DFT results

Task: estimate the r2SCAN+U+rVV10 result for orthorhombic MnSO3·3H2O (P212121).
Answer: a-axis electron effective mass 1.0 m0, c-axis electron effective mass 2.6 m0 and electron effective mass along [010] 3.6 m0

Task: estimate the r²SCAN result for rhombohedral GeNb3(PO4)6 (R3).
Answer: formation energy from the elements -2.50 eV atom⁻¹

Task: estimate the r²SCAN result for monoclinic V4W3Mo4 (C2/m).
Answer: interband ε_2 at 0.5 eV 93, interband ε_2 at 0.75 eV 51, interband ε_2 at 1 eV 41, interband ε_2 at 1.25 eV 39, interband ε_2 at 1.5 eV 32 and interband ε_2 at 2 eV 25

Task: estimate the r2SCAN+rVV10 result for tetragonal rubidium tetrachloroplatinate(II) (P4/mmm).
Answer: magnitude of the Cl quadrupole coupling constant 38.5 MHz and Cl NQR frequency ν_NQR (highest line) 19.3 MHz